Simulation summary

## In2PSb (No. 160), external pressure of 6 GPa
r2SCAN meta-GGA results
density of states within about 0.2 eV of the Fermi level: 0.019 states/eV per atom

## In2GaP3 (R3)
r2SCAN meta-GGA results
electron effective mass: 0.11 m_e